Simulation summary

DFT-HSE06 predicts that HgCl₂ (corrosive sublimate) in P3m1, trigonal has a theoretical bandgap energy of 3.30 eV. In the lab, HgCl2 (Pnma) shows a band gap of 4.4 eV.